1. gaseous [AlMeCl2]2: PBE0-D3(BJ) molecular dipole 0.07 D, ε_HOMO -8.65 eV, calculated E_gap (HOMO-LUMO) 7.99 eV, E_ZPE 208.0 kJ mol⁻¹, standard molar entropy S°_m(298 K) 493 J/(mol K), strongest IR band position (harmonic) 490 1/cm
2. gaseous Hf(cyclo[NSiH2NHSiH2])(MeCp)(CH3)2: ωB97X-D3(BJ) μ_tot 1.73 D
3. gaseous Zr(MeCp)(OMe)3: PBE0-D3(BJ) molecular dipole 1.44 D, ε_HOMO -6.73 eV, calculated E_gap (HOMO-LUMO) 6.50 eV, E_ZPE 619.4 kJ mol⁻¹, standard molar entropy S°_m(298 K) 578 J/(mol K), strongest IR band position (harmonic) 1207 1/cm
4. germanium–cadmium neutral-atom pair in isolation, lowest state identified, negative values mean the cadmium end is negative: scalar-relativistic r2SCAN μ(R = 2.4 Å) 2.28 D
5. technetium–bismuth neutral-atom pair in isolation, lowest state identified, negative values mean the bismuth end is negative: scalar-relativistic r2SCAN μ(R = 1.5 Å) 1.02 D, μ(R = 1.6 Å) 0.46 D, μ(R = 1.8 Å) -1.02 D, μ(R = 2 Å) -1.03 D, μ(R = 2.2 Å) -2.01 D, μ(R = 2.4 Å) -2.32 D
6. gaseous cyclo[C(O)CH2CHCHCHCHCHCH]: PBE0-D3(BJ) magnitude of the electric dipole moment, μ 3.88 D, ε_HOMO -6.75 eV, calculated ΔE_HOMO-LUMO 4.67 eV, ZPVE 364.4 kJ mol⁻¹, S° at 298 K 359 J/(mol K)
7. potassium–cobalt neutral-atom pair in isolation, lowest state identified, negative values mean the cobalt end is negative: scalar-relativistic r2SCAN μ(R = 0.5 Å) -2.66 D, μ(R = 0.6 Å) -3.69 D, μ(R = 0.7 Å) -2.70 D, μ(R = 0.8 Å) -0.33 D, μ(R = 0.9 Å) 1.42 D, μ(R = 1 Å) 1.91 D
8. strontium–iridium neutral-atom pair in isolation, lowest state identified, negative values mean the iridium end is negative: scalar-relativistic r2SCAN μ(R = 1.4 Å) -4.55 D, μ(R = 1.5 Å) -4.96 D, μ(R = 1.6 Å) -5.31 D, μ(R = 1.8 Å) -5.92 D, μ(R = 2 Å) -6.63 D, μ(R = 2.2 Å) -6.59 D
9. gaseous LaOF, name: fluorooxolanthanum: ωB97M-V without VV10//ωB97X-D3(BJ) μ_tot 8.01 D
10. an isolated pair of neutral Be and B atoms, lowest electronic state found, positive if the B end is positive: scalar-relativistic r2SCAN μ(R = 1.2 Å) -2.03 D, μ(R = 1.3 Å) -2.19 D, μ(R = 1.4 Å) -2.26 D, μ(R = 1.5 Å) -2.28 D
11. gaseous Os(C7H8)(C6H8) (C7H8 has SMILES Cc1ccccc1, C6H8 has SMILES C1=CCCC=C1), from the crystal with space group P-1, 2 formula units per primitive cell, hypothetical packing copied from the Ru analogue: rev-vdW-DF2 total dipole moment μ_tot 1.73 D, lowest harmonic vibrational frequency 30 1/cm, average Os-C bond distance 2.207 Å
12. gaseous Ru(NH2NH)(EtCp): ωB97X-D3(BJ) μ_tot 2.65 D
13. gaseous Ti(N(CH3)2)2Cl2: PBE0-D3(BJ) magnitude of the electric dipole moment, μ 4.33 D, ε_HOMO -6.96 eV, calculated ΔE_HOMO-LUMO 5.05 eV, ZPVE 437.5 kJ mol⁻¹, S° at 298 K 497 J/(mol K)
14. helium–tungsten neutral-atom pair in isolation, lowest state identified, negative values mean the tungsten end is negative: scalar-relativistic r2SCAN μ(R = 2.4 Å) -0.87 D, μ(R = 2.6 Å) -0.62 D, μ(R = 2.8 Å) -0.43 D, μ(R = 3 Å) -0.29 D
15. gaseous CF2=C=CF2, name: tetrafluoroallene: ωB97M-V without VV10//ωB97X-D3(BJ) μ_tot 0.00 D, mean static electronic polarizability ⟨α⟩ 6.42 Å³
16. argon–cobalt neutral-atom pair in isolation, lowest state identified, negative values mean the cobalt end is negative: scalar-relativistic r2SCAN μ(R = 1.8 Å) -1.55 D, μ(R = 2 Å) -2.95 D, μ(R = 2.2 Å) -2.61 D, μ(R = 2.4 Å) -2.19 D, μ(R = 2.6 Å) -1.75 D, μ(R = 2.8 Å) -1.34 D
17. gaseous Hf(NHtBu)4: PBE0-D3(BJ) molecular dipole 0.00 D, ε_HOMO -6.05 eV, calculated E_gap (HOMO-LUMO) 5.69 eV, E_ZPE 1441.9 kJ mol⁻¹, standard molar entropy S°_m(298 K) 782 J/(mol K), strongest IR band position (harmonic) 1252 1/cm
18. arsenic–rhenium neutral-atom pair in isolation, lowest state identified, negative values mean the rhenium end is negative: scalar-relativistic r2SCAN μ(R = 0.8 Å) -2.13 D, μ(R = 0.9 Å) -1.85 D, μ(R = 1 Å) -1.50 D, μ(R = 1.1 Å) -1.11 D, μ(R = 1.2 Å) -0.83 D, μ(R = 1.3 Å) -1.30 D
19. gaseous [ZnH(NEtMe)]2: PBE0-D3(BJ) molecular dipole 0.00 D, ε_HOMO -6.36 eV, calculated E_gap (HOMO-LUMO) 5.80 eV, E_ZPE 613.3 kJ mol⁻¹, standard molar entropy S°_m(298 K) 510 J/(mol K), strongest IR band position (harmonic) 1877 1/cm
20. helium–rhenium neutral-atom pair in isolation, lowest state identified, negative values mean the rhenium end is negative: scalar-relativistic r2SCAN μ(R = 0.35 Å) 0.13 D, μ(R = 0.4 Å) 0.19 D, μ(R = 0.45 Å) 0.23 D, μ(R = 0.5 Å) 0.78 D, μ(R = 0.6 Å) 1.02 D, μ(R = 0.7 Å) 1.15 D
21. an isolated pair of neutral Mg and Ni atoms, lowest electronic state found, positive if the Ni end is positive: scalar-relativistic r2SCAN μ(R = 1.6 Å) -0.90 D, μ(R = 1.8 Å) -0.25 D, μ(R = 2 Å) -0.43 D, μ(R = 2.2 Å) -0.68 D
22. gaseous Zr(OEt), name: ethoxozirconium: ωB97M-V without VV10//ωB97X-D3(BJ) μ_tot 1.40 D
23. gaseous Sn(SiH3)Cl3: PBE0-D3(BJ) molecular dipole 3.95 D, ε_HOMO -8.69 eV, calculated E_gap (HOMO-LUMO) 6.48 eV, E_ZPE 74.1 kJ mol⁻¹, standard molar entropy S°_m(298 K) 403 J/(mol K), strongest IR band position (harmonic) 826 1/cm
24. gaseous AlC9H19O2, the monomer of Al2(C5H9O2)2(Et)4 (C5H9O2 has SMILES [O-]CC1CCCO1), from the crystal with space group P21/c, 4 formula units per primitive cell: rev-vdW-DF2 total dipole moment μ_tot 5.52 D
25. gaseous WCl5Br: PBE0-D3(BJ) molecular dipole 0.29 D, ε_HOMO -8.76 eV, calculated E_gap (HOMO-LUMO) 3.63 eV, E_ZPE 20.1 kJ mol⁻¹, standard molar entropy S°_m(298 K) 439 J/(mol K), strongest IR band position (harmonic) 374 1/cm
26. gaseous SiMe3(NHtBu): PBE0-D3(BJ) molecular dipole 0.52 D, ε_HOMO -6.37 eV, calculated E_gap (HOMO-LUMO) 6.09 eV, E_ZPE 654.9 kJ mol⁻¹, standard molar entropy S°_m(298 K) 477 J/(mol K), strongest IR band position (harmonic) 853 1/cm
27. silver–rhenium neutral-atom pair in isolation, lowest state identified, negative values mean the rhenium end is negative: scalar-relativistic r2SCAN μ(R = 1.5 Å) 1.10 D, μ(R = 1.6 Å) 0.76 D, μ(R = 1.8 Å) 0.31 D, μ(R = 2 Å) 0.73 D, μ(R = 2.2 Å) 1.05 D, μ(R = 2.4 Å) 1.30 D
28. gaseous TiCl3I: ωB97X-D3(BJ) μ_tot 0.55 D
29. gaseous SnCl4(NHMe2): PBE0-D3(BJ) molecular dipole 6.62 D, ε_HOMO -8.56 eV, calculated E_gap (HOMO-LUMO) 5.98 eV, E_ZPE 265.9 kJ mol⁻¹, standard molar entropy S°_m(298 K) 473 J/(mol K), strongest IR band position (harmonic) 364 1/cm
30. gaseous Si(OMe)3(OAc): PBE0-D3(BJ) molecular dipole 1.40 D, ε_HOMO -8.08 eV, calculated E_gap (HOMO-LUMO) 7.87 eV, E_ZPE 476.5 kJ mol⁻¹, standard molar entropy S°_m(298 K) 525 J/(mol K), strongest IR band position (harmonic) 1157 1/cm
31. gaseous B(NH2)2, name: diamidoboron: ωB97M-V without VV10//ωB97X-D3(BJ) μ_tot 1.68 D
32. gaseous SiFBrI2, name: bromofluorodiiodosilane: ωB97M-V without VV10//ωB97X-D3(BJ) μ_tot 0.90 D